Simulation summary

compound, symmetry, system, observed, theory, result
tetragonal MgGa2SnAs4, I-42m, -, -, DFT (r2SCAN), theoretical density 4.81 g/cm^3; E_hull (compound itself excluded from the hull) 23 meV atom⁻¹; cohesive energy 3.18 eV atom⁻¹
Sc2Ge, Pnma, -, -, r²SCAN+rVV10, theoretical density 4.52 g/cm^3; E_hull (compound itself excluded from the hull) 80 meV atom⁻¹; cohesive energy 4.92 eV atom⁻¹; density of states at the Fermi level 0.45 per eV per atom
cubic potassium niobium oxide, -, -, "density 4.634 g/cm³ (cubic perovskite, calculated from crystal structure)", DFT (r2SCAN), theoretical density 4.68 g/cm^3; E_hull (compound itself excluded from the hull) 9 meV atom⁻¹; cohesive energy 5.93 eV atom⁻¹
Li3NiSb4O12, P1, -, -, DFT (r2SCAN), theoretical density 5.87 g/cm^3; E_hull (compound itself excluded from the hull) 69 meV atom⁻¹; cohesive energy 4.35 eV atom⁻¹; density of states at the Fermi level 0.07 per eV per atom
Zn2SiO4, Pbca, -, "Zn2SiO4 (willemite, R-3): density 4 g/cm³ (specific gravity)", DFT (r2SCAN), theoretical density 4.59 g/cm^3; E_hull (compound itself excluded from the hull) 45 meV atom⁻¹; cohesive energy 4.93 eV atom⁻¹
trigonal Li3CeBi2, P-3m1, -, -, r²SCAN+rVV10, theoretical density 6.72 g/cm^3; E_hull (compound itself excluded from the hull) -36 meV atom⁻¹; cohesive energy 3.21 eV atom⁻¹
24R-silicon carbide, -, -, "SiC (phase not stated): cohesive energy 283 kcal/mol (heat of vaporization); SiC (α (6H), P63mc): density 3.2 g/cm³", DFT (r2SCAN), theoretical density 3.23 g/cm^3; E_hull (compound itself excluded from the hull) -294 meV atom⁻¹; cohesive energy 6.44 eV atom⁻¹
hexagonal Sc5Ir3, P63/mcm, -, -, DFT (r2SCAN), theoretical density 8.72 g/cm^3; E_hull (compound itself excluded from the hull) 42 meV atom⁻¹; cohesive energy 6.07 eV atom⁻¹; density of states at the Fermi level 0.66 per eV per atom
tetragonal NdNiP2, I-4m2, -, -, DFT (r2SCAN), theoretical density 6.23 g/cm^3; E_hull (compound itself excluded from the hull) 36 meV atom⁻¹; density of states at the Fermi level 0.35 per eV per atom
Mo2SbS2, P21/m, -, -, DFT (r2SCAN), theoretical density 6.53 g/cm^3; E_hull (compound itself excluded from the hull) -7 meV atom⁻¹; cohesive energy 4.55 eV atom⁻¹; density of states at the Fermi level 0.36 per eV per atom
Pt32B, P-43m, no spin, -, DFT (r2SCAN), theoretical density 20.70 g/cm^3; cohesive energy 5.68 eV atom⁻¹; density of states at the Fermi level 1.62 per eV per atom
trigonal LiIr2O6, P321, -, -, DFT (r2SCAN), theoretical density 9.30 g/cm^3; E_hull (compound itself excluded from the hull) 36 meV atom⁻¹; cohesive energy 4.66 eV atom⁻¹; density of states at the Fermi level 0.59 per eV per atom
UCoSn, P-62m, -, -, DFT (r2SCAN), theoretical density 11.71 g/cm^3; E_hull (compound itself excluded from the hull) -3 meV atom⁻¹; cohesive energy 4.69 eV atom⁻¹; density of states at the Fermi level 0.50 per eV per atom
monoclinic Sc6S5, C2/m, -, -, r²SCAN+rVV10, theoretical density 3.51 g/cm^3; E_hull (compound itself excluded from the hull) 6 meV atom⁻¹; cohesive energy 5.64 eV atom⁻¹; density of states at the Fermi level 0.44 per eV per atom
triclinic NiV3O8, P1, -, -, r²SCAN+U, theoretical density 4.12 g/cm^3; E_hull (compound itself excluded from the hull) 51 meV atom⁻¹
monoclinic Dy2Ga2Al, C2/m, -, -, DFT (r2SCAN), theoretical density 7.59 g/cm^3; E_hull (compound itself excluded from the hull) 11 meV atom⁻¹; density of states at the Fermi level 0.47 per eV per atom
FeZrI6, P-31c, -, -, r²SCAN+rVV10, theoretical density 5.14 g/cm^3; E_hull (compound itself excluded from the hull) 12 meV atom⁻¹; cohesive energy 3.23 eV atom⁻¹
rhombohedral Li2ZrWO6, R3, -, -, DFT (r2SCAN), theoretical density 5.96 g/cm^3; E_hull (compound itself excluded from the hull) 48 meV atom⁻¹; cohesive energy 6.16 eV atom⁻¹
cubic Mg6Cd2O, Fm-3m, -, -, r²SCAN+rVV10, theoretical density 3.89 g/cm^3; E_hull (compound itself excluded from the hull) 150 meV atom⁻¹; cohesive energy 2.40 eV atom⁻¹; density of states at the Fermi level 0.37 per eV per atom
GdMn3V4O12, Im-3, -, -, r²SCAN+U, theoretical density 5.78 g/cm^3; E_hull (compound itself excluded from the hull) 40 meV atom⁻¹
rhombohedral Ti8C5, R-3m, -, -, DFT (PBEsol), theoretical density 4.69 g/cm^3; E_hull (compound itself excluded from the hull) 19 meV atom⁻¹; density of states at the Fermi level 0.32 per eV per atom
triclinic Pb7CrSn8Te16, P1, -, -, HSEsol, theoretical density 7.34 g/cm^3; E_hull (compound itself excluded from the hull) 27 meV atom⁻¹
rhombohedral Al4C3, R-3m, -, density 2.95 g/cm³ (D71), r²SCAN+D4, theoretical density 3.00 g/cm^3; E_hull (compound itself excluded from the hull) -226 meV atom⁻¹
hexagonal Nb3AsTe3, P63/m, -, -, DFT (PBEsol), theoretical density 7.44 g/cm^3; E_hull (compound itself excluded from the hull) -22 meV atom⁻¹; density of states at the Fermi level 0.33 per eV per atom
tetragonal Ag2InGaTe4, I-4, -, -, r²SCAN+rVV10, theoretical density 5.95 g/cm^3; E_hull (compound itself excluded from the hull) 2 meV atom⁻¹; cohesive energy 3.07 eV atom⁻¹
monoclinic Zn17FeW18N36, C2/m, -, -, DFT (r2SCAN), theoretical density 11.68 g/cm^3; E_hull (compound itself excluded from the hull) 44 meV atom⁻¹; cohesive energy 5.20 eV atom⁻¹
orthorhombic GdAl4, Imma, -, GdAl4 (phase not stated): density 4.568 g/cm³ (X-ray density), DFT (r2SCAN), theoretical density 4.63 g/cm^3; E_hull (compound itself excluded from the hull) 11 meV atom⁻¹; cohesive energy 4.03 eV atom⁻¹; density of states at the Fermi level 0.23 per eV per atom
Cd2SnS4, I-42m, -, -, DFT (r2SCAN), theoretical density 4.17 g/cm^3; E_hull (compound itself excluded from the hull) 33 meV atom⁻¹; cohesive energy 3.10 eV atom⁻¹
tetragonal Fe5Al2Si, I4/mmm, -, -, DFT (r2SCAN), theoretical density 6.32 g/cm^3; E_hull (compound itself excluded from the hull) 85 meV atom⁻¹; cohesive energy 4.56 eV atom⁻¹; density of states at the Fermi level 0.50 per eV per atom
monoclinic TlBSe3, Cc, -, -, DFT (r2SCAN), theoretical density 5.97 g/cm^3; E_hull (compound itself excluded from the hull) 5 meV atom⁻¹; cohesive energy 3.47 eV atom⁻¹
CsCeS2, R-3m, -, -, DFT (r2SCAN), theoretical density 4.36 g/cm^3; E_hull (compound itself excluded from the hull) -138 meV atom⁻¹; cohesive energy 4.77 eV atom⁻¹
tetragonal LaCoRuGe2, I-4m2, -, -, DFT (r2SCAN), theoretical density 8.21 g/cm^3; E_hull (compound itself excluded from the hull) 27 meV atom⁻¹; cohesive energy 5.15 eV atom⁻¹; density of states at the Fermi level 0.57 per eV per atom